rhombohedral LiBiO$_3$ (lithium bismuth oxide) (R$\bar{3}$c), keeping the LiNbO$_3$ lattice by DFT-PBEsol → stiffness matrix element C33 230.6 GPa, stiffness matrix element C44 87.64 GPa
ScGa2AlO6 (R3) by DFT-PBE → stiffness matrix element C33 296.1 GPa, stiffness matrix element C44 77.57 GPa, ν (Hill average) 0.301, longitudinal wave velocity of the polycrystalline aggregate 7.826 km/s, polycrystalline transverse sound velocity 4.176 km/s, θ$_D$^el 640.7 K
tetragonal ordered Ta$_{0.5}$Nb$_{0.5}$Se$_4$ (P422) by DFT-PBEsol → stiffness matrix element C33 136.6 GPa, stiffness matrix element C44 26.78 GPa
trigonal InAl$_2$As$_3$ (indium aluminum arsenide) (P3m1) by DFT (LDA) → stiffness matrix element C33 134.2 GPa, stiffness matrix element C44 31.22 GPa
tetragonal PdSi$_2$ (palladium silicide) (I4/mcm) by DFT-PBEsol → stiffness matrix element C33 231.6 GPa, stiffness matrix element C44 17.32 GPa, ν (Hill average) 0.388, longitudinal wave velocity of the polycrystalline aggregate 5.729 km/s, polycrystalline transverse sound velocity 2.450 km/s, θ$_D$^el 336.8 K
tetragonal PbSi$_4$Ge$_5$ (I$\bar{4}$m2) by GFN1-xTB (tight binding) → stiffness matrix element C33 100.7 GPa, stiffness matrix element C44 36.16 GPa, ν (Hill average) 0.305, longitudinal wave velocity of the polycrystalline aggregate 4.905 km/s, polycrystalline transverse sound velocity 2.599 km/s, θ$_D$^el 296.8 K
tetragonal LiZnBiS$_4$ (lithium zinc bismuth sulfide) (I$\bar{4}$), P = 0.5 GPa by DFT-PBE → stiffness matrix element C33 39.74 GPa, stiffness matrix element C44 18.90 GPa, ν (Hill average) 0.281, longitudinal wave velocity of the polycrystalline aggregate 3.088 km/s, polycrystalline transverse sound velocity 1.705 km/s, θ$_D$^el 194.5 K
Ga2AlSb3 (P3m1) by PBEsol+D3(BJ) → stiffness matrix element C33 111.7 GPa, stiffness matrix element C44 27.98 GPa
Cd3SSeTe (P3m1) by DFT (r2SCAN) → stiffness matrix element C33 81.37 GPa, stiffness matrix element C44 12.85 GPa, ν (Hill average) 0.360, longitudinal wave velocity of the polycrystalline aggregate 3.606 km/s, polycrystalline transverse sound velocity 1.686 km/s, θ$_D$^el 182.9 K
wurtzite MgTe (P6$_3$mc) by DFT-PBEsol → stiffness matrix element C33 56.23 GPa, stiffness matrix element C44 9.85 GPa, ν (Hill average) 0.362, longitudinal wave velocity of the polycrystalline aggregate 3.687 km/s, polycrystalline transverse sound velocity 1.717 km/s, θ$_D$^el 178.7 K
hexagonal BN (P$\bar{6}$m2) by GFN1-xTB (tight binding) → stiffness matrix element C33 10.41 GPa, stiffness matrix element C44 0.49 GPa, ν (Hill average) 0.240 [experimental value: BN (cubic, F-43m): Poisson's ratio = 0.15]
trigonal ordered Sc$_{0.5}$Al$_{0.5}$N (P3m1) by DFT-PBEsol → stiffness matrix element C33 204.6 GPa, stiffness matrix element C44 65.21 GPa, ν (Hill average) 0.330, longitudinal wave velocity of the polycrystalline aggregate 8.637 km/s, polycrystalline transverse sound velocity 4.355 km/s, θ$_D$^el 630.3 K